{"formula": "BPSi2", "sg": "I-42d, tetragonal", "xc": "DD-RSH-CAM", "theoretical difference between the lowest direct and fundamental band gaps (E_dir − Eg) in DD-RSH-CAM [eV]": 0.00}
{"formula": "O6ScV2", "sg": "Cm, monoclinic", "xc": "r2SCANh", "remark": "the magnetic order is undecided", "largest atomic magnetic moment [Bohr magnetons]": 0.69, "μ0M [T]": 0.10, "magnetic energy difference ΔE = E_other − EFM (lowest-energy other order) [meV per magnetic atom]": 0.0}